H-terminated GaN(0001)-(2×2) with N adatoms, neutral Be atom on Ga's site, surface supercell of 1.05 nm² | r2SCAN+rVV10 (remark: includes a rearrangement of the surface; the polar slab has an unscreened field) | mean length of the Be atom's bonds to the host (in the top atomic layer (a site that bears an adatom)): 1.73 Å | ⟨d(Be–host)⟩ for Be in atomic layer 3: 1.70 angstrom
aqueous-phase rupture of the Si–O linkage by HF in zirconium silicate modeled as the cluster Si(OH)3-OZr(OH)3, with 3 extra explicit water molecules and 1 M etchant, via an associative route | LC-ωPBE-D3(BJ)/SMD//B3LYP-D4 (remark: this method missed its lab check; the change with temperature is unreliable; the metal has fewer neighbors than in many solids, so may react far more easily than its film; the metal may hold too few waters; forms with a further bridge, which can be much lower, were left out) | common logarithm of the transition-state theory (TST) rate per bond per second in 1 molar etchant at 80 °C: 2.7